Computed values

Formula & Space group & Functional & Result & experimental value \\
\hline
CsMnVO$_{4}$ & #216 & r2SCAN+U & volumetric mass density 3.22 g/cm3; energy above the lowest-energy combination of other phases 37 meV per atom & - \\
ZnGeN$_{2}$ & #26 & DD-r2SCANH with spin-orbit coupling & calculated band gap 3.1 eV & ZnGeN2 (Pna21): band gap = 3.4 eV (direct) \\
Cs$_{2}$NaWCl$_{6}$ & #225 & r2SCAN+rVV10 & mean atomic volume 28 Å³/atom & - \\
Re$_{3}$Pt & #194 & DFT-PBE & net magnetic moment μ 0.0 μB/atom & - \\